Computed values

According to r2SCAN+rVV10, averaged at 300 K, orthorhombic Ag₂SnSe₂S [#36] has a direction-averaged hole mass of 1.44 m₀.

At the Boltzmann equation in r2SCAN+rVV10 level, Mg3CdSe4 [P-43m] shows a wave-like tunneling fraction of the lattice thermal conductivity at 300 K from the Boltzmann transport equation with r2SCAN of 1.49 %, a κph anisotropy ratio (max/min, 300 K, r2SCAN-BTE) of 1.00, a lowest directional κL at 300 K (r2SCAN, phonon BTE) of 8.56 W m⁻¹ K⁻¹, an average phonon broadening relative to mode frequency at 300 K from the BTE with the r2SCAN functional of 0.83 %, a BTE-calculated mean phonon thermal conductivity κph at 300 K using the r²SCAN functional of 8.56 W m⁻¹ K⁻¹ and an orientationally averaged lattice contribution to the thermal conductivity for a crystallite size of 20 nm at 300 K (vdW-corrected r2SCAN) of 2.41 W m⁻¹ K⁻¹.

At the r2SCAN, with independent particles level, PrIrIn2 [Cmcm] shows a thin-film extinction coefficient (k) at λ = 193 nm of 2.15 and a thin-film refractive index (n) at λ = 193 nm of 1.35.

According to HSE06, orthorhombic BaLaAlO₄ [#19] has a lattice contribution to the thermal conductivity at 300 K, maximum over all directions (Boltzmann transport, HSE06) of 2.01 W m⁻¹ K⁻¹.

According to r2SCAN+rVV10, triclinic Cd₂P₂O₇ [#2] has a highest Γ-point phonon frequency without LO–TO splitting of 1145 cm-1, a scattering efficiency S of the strongest band at Raman shifts from 120 to 400 cm⁻¹ of 17.8 10⁻⁹ per cm and steradian, an area of the dominant Raman band in the 120–400 cm⁻¹ window normalised to the whole-spectrum area of 8 % and a Raman efficiency summed over all non-longitudinal modes between 120 and 400 cm⁻¹ of 72.7 10⁻⁹ per cm and steradian.

According to r2SCANh, tetragonal In₂MoO₆ [#136] has a calculated minimum direct band gap of 2.18 eV, a calculated Eg (with SOC) of 2.18 eV and a volumetric mass density of 6.39 g/cm3.

At the DD-r2SCANH with spin-orbit coupling level, tetragonal CuGa₅Se₄S₄ [#111] shows a lowest direct band-to-band transition energy minus band gap in DD-r2SCANH of 0.19 eV.

According to r2SCAN+U, monoclinic Na₃Cu₂FeO₆ [#12] has a position of the strongest IR band of 383 cm-1, an integrated molar absorption coefficient of the strongest IR line of 1836 km/mol per formula unit, a ΣI_IR/V (all modes) of 49.44 km/mol per Å³, a fraction of the total IR intensity in the strongest line of 30 % and a highest Γ-point phonon frequency without LO–TO splitting of 551 cm-1.